Calculated properties

- (001)-oriented ferroelectric BaTiO3 film (P4mm) sandwiched between short-circuited ruthenium-terminated RuAl(001) electrodes, 16 cation planes thick, ending in TiO2 below and BaO above, CsCl-type RuAl strained to fit the film, abrupt single-domain model: PBEsol on r²SCAN+rVV10 geometries (remark: not checked against measurements; the electrode is strained by up to 5.9%; carriers spilled into the film in r2SCAN+rVV10, so barriers and fields reflect a pinned band edge, not the interface) polarisation-induced change in mean electron barrier Δφ_n (both interfaces, up state minus down state) 0.25 eV
- isolated neutral Co–Bi atom pair, lowest electronic state found, head-on collision, vs. center-of-mass energy: scalar-relativistic r²SCAN (remark: not checked against measurements; r2SCAN's free Co atom has a configuration that isn't the lowest in CCSD(T); lacks spin-orbit coupling, which matters here) turning-point distance for a collision energy of 1 eV 1.922 angstrom, turning-point distance for a collision energy of 3 eV 1.826 angstrom, turning-point distance for a collision energy of 10 eV 1.644 angstrom, turning-point distance for a collision energy of 30 eV 1.420 angstrom, turning-point distance for a collision energy of 100 eV 1.148 angstrom, turning-point distance for a collision energy of 300 eV 0.905 angstrom
- bare Cu(111), reaction [C12H28NSi]* + HfCl4 → Cl* + [C12H28NSi]HfCl3* at a full inhibitor layer of (dimethylamino)dimethyl(octyl)silane (bound by SiMe2(nOct)(NMe2) → SiC12H28N* + ½ H2; 1.3 per nm²), 1.48 nm² cell, gas at 10 Pa: transition-state theory on rev-vdW-DF2//r²SCAN+rVV10 (remark: not checked against measurements; the product can fall back, so it assumes a further step that takes 1 s; with estimated vibrations) log₁₀ of the net reaction rate per surface site (s⁻¹) at 150 °C, side reactions ignored -19.1, log₁₀ of the net reaction rate per surface site (s⁻¹) at 250 °C, side reactions ignored -17.7, log₁₀ of the net reaction rate per surface site (s⁻¹) at 350 °C, side reactions ignored -16.8
- gaseous Mo(EtCp)2H, name: bis(ethylcyclopentadienyl)hydridomolybdenum: B2GP-PLYP-D3(BJ)//ωB97X-D3(BJ) (remark: not checked against measurements) IE_v 6.03 eV, EA_vert 0.65 eV, adiabatic electron affinity EA_ad 0.85 eV, first VDE of the corresponding monoanion 0.90 eV